Calculated properties

formula & space group & theory & remark & result \\
\hline
tetragonal Mg2Rb2PSb & P4mm & DFT-PBEsol & - & hole mass (harmonic mean over directions) 0.533 m_e; shear modulus (Hill average) 16.49 GPa; Young's modulus (Hill average) 40.40 GPa; elastic constant C11 60.56 GPa; elastic constant C12 7.94 GPa \\
CsInSe & C2/m & DFT-r2SCAN & - & hole mass (harmonic mean over directions) 1.090 m_e \\
trigonal CdNa2STe & P3m1 & rVV10 & - & hole mass (harmonic mean over directions) 0.309 m_e; shear modulus (Hill average) 13.64 GPa; Young's modulus (Hill average) 35.26 GPa; elastic constant C11 53.46 GPa; elastic constant C12 26.70 GPa \\
monoclinic Hg2As3P & Pc & HISS & doubtful & hole mass (harmonic mean over directions) 0.506 m_e \\
triclinic YInNa2IBr5 & P1 & DFT-r2SCAN & doubtful & hole mass (harmonic mean over directions) 1.988 m_e \\
LiZrRuAs & F-43m & LDA (VWN) & - & hole mass (harmonic mean over directions) 0.643 m_e \\
trigonal Zn7CdS5Se3 & P3m1 & DFT-PBEsol & - & hole mass (harmonic mean over directions) 0.435 m_e; shear modulus (Hill average) 29.03 GPa; Young's modulus (Hill average) 76.50 GPa; elastic constant C11 109.9 GPa; elastic constant C12 52.47 GPa \\
orthorhombic AlGa2Sb2As & Imm2 & AM05 & - & hole mass (harmonic mean over directions) 0.098 m_e \\
Sc2In2AlN5 & R3m & r2SCAN+D3(BJ)-ATM & - & hole mass (harmonic mean over directions) 0.574 m_e \\
SnPtS3Se & Cm & r2SCAN+D3(BJ) & - & hole mass (harmonic mean over directions) 0.455 m_e \\
tetragonal WCo2Si3 & P-4m2 & MVS & - & hole mass (harmonic mean over directions) 0.445 m_e \\
monoclinic Ga2Si2O7 & C2/m & DFT-PBEsol & - & hole mass (harmonic mean over directions) 1.537 m_e; shear modulus (Hill average) 60.71 GPa; Young's modulus (Hill average) 164.2 GPa; Poisson's ratio (Hill average) 0.352; longitudinal speed of sound in a polycrystal 7.726 km/s \\
monoclinic InNa5O4 & C2/m & DFT-PBEsol & doubtful & hole mass (harmonic mean over directions) 1.816 m_e \\
Mg3STe2 & Imm2 & DFT-PBEsol & - & hole mass (harmonic mean over directions) 0.688 m_e; shear modulus (Hill average) 13.44 GPa; Young's modulus (Hill average) 36.41 GPa; Poisson's ratio (Hill average) 0.355; longitudinal speed of sound in a polycrystal 4.189 km/s \\
orthorhombic NbTaLi2O6 & Imm2 & DFT-PBEsol & - & hole mass (harmonic mean over directions) 1.652 m_e \\
trigonal Pb3Mg3Se5Te & P3m1 & vdW-DF3-opt1 & - & hole mass (harmonic mean over directions) 0.869 m_e \\